Calculated properties

- Pd: revPBE (remark: doubtful) density of states within about 0.4 eV of the Fermi level 1.690 states/eV per atom
- TaMo3 [Fm-3m]: DFT (LDA) density of states within about 0.4 eV of the Fermi level 0.496 states/eV per atom, energy of mixing from Mo and Ta in the Im-3m structure -118.6 meV/atom
- Sc4Ag3Rh [Im-3m]: DFT (PBEsol) density of states within about 0.4 eV of the Fermi level 0.819 states/eV per atom, shear modulus (Hill average) 38.70 GPa, Young's modulus (Hill average) 103.5 GPa, highest zone-centre vibration of the computed cell 239.5 cm⁻¹, energy of mixing from ScRh and ScAg in the Pm-3m structure 36.64 meV/atom, Poisson's ratio (Hill average) 0.337
- C$_4$TiZr$_3$ [Pm$\bar{3}$m]: DFT (PBEsol) density of states within about 0.4 eV of the Fermi level 0.169 states/eV per atom, shear modulus (Hill average) 169.7 GPa, Young's modulus (Hill average) 411.4 GPa, highest zone-centre vibration of the computed cell 570.6 cm⁻¹, energy of mixing from ZrC and TiC in the Fm-3m structure 68.93 meV/atom, Poisson's ratio (Hill average) 0.212
- InN$_2$Zr [P4/nmm], (2,2) superlattice: DFT (LDA) density of states within about 0.4 eV of the Fermi level 0.198 states/eV per atom
- Ag$_2$CdMg [P4/mmm]: DFT (PBEsol) density of states within about 0.4 eV of the Fermi level 0.262 states/eV per atom, highest zone-centre vibration of the computed cell 230.1 cm⁻¹
- AsPdSe [P2$_1$3], at the lattice parameters of NiAsSe: DFT (LDA) density of states within about 0.4 eV of the Fermi level 0.400 states/eV per atom
- PtRh [P4/mmm]: DFT (PBE) density of states within about 0.4 eV of the Fermi level 1.673 states/eV per atom, energy of mixing from Pt and Rh in the Fm-3m structure -5.614 meV/atom
- In$_3$W [Fm$\bar{3}$m]: DFT (PBE) density of states within about 0.4 eV of the Fermi level 1.066 states/eV per atom
- WSTe [F-43m], on the lattice of ReSTe: DFT (LDA) density of states within about 0.4 eV of the Fermi level 0.599 states/eV per atom
- BaCd$_3$O$_4$ [Pm$\bar{3}$m]: PBE+D3 (remark: doubtful) density of states within about 0.4 eV of the Fermi level 0.116 states/eV per atom
- Pt: rev-vdW-DF2 density of states within about 0.4 eV of the Fermi level 1.537 states/eV per atom